| compound | symmetry | functional | result |
|---|---|---|---|
| ordered Ba0.5Sr0.5PtGa | P-3m1 | WC | density of states within about 0.2 eV of the Fermi level 0.599 states/eV per atom |
| lithium hexafluorobismuthate (LiBiF6) | P312 | PET-MAD-S 1.6 (machine-learned potential) | bulk modulus 26 GPa |